DFT results

At the r2SCAN level, Na₃Ba₂CaP₂Sb (Amm2, orthorhombic) shows a static εr of 22.